Computed values

1. MnFe4Co2Pt in I4/mmm: MACE-MPA-0 (machine-learned potential) Voigt–Reuss–Hill shear modulus 45.38 GPa, VRH Young's modulus 125.8 GPa, c11 210.8 GPa, c12 160.4 GPa, c13 184.0 GPa, c33 184.3 GPa
2. SrAuGe2 in Cmcm, +2% biaxial strain in the (001) plane, other dimensions held: MACE-MPA-0 (machine-learned potential) ΔE vs. the undeformed cell 6.971 meV atom⁻¹, avg. in-plane stress (+ = tension) 2.266 GPa
3. In2AlP2As in P3m1: HSE06 hybrid DFT cell volume per atom 25 Å³/atom
4. MgPd4O8 in R-3m, +3.6% shear strain between [11-20] and [1-100]: HSE06 hybrid DFT (remark: doubtful) theoretical band gap Eg 1.1 eV